{"formula": "tetragonal NbAs(001) on a tetragonal CuBSe2(110) substrate", "xc": "r²SCAN+rVV10", "remark": "this method failed a lab check: work of separation", "W_sep [J m⁻²]": 0.53}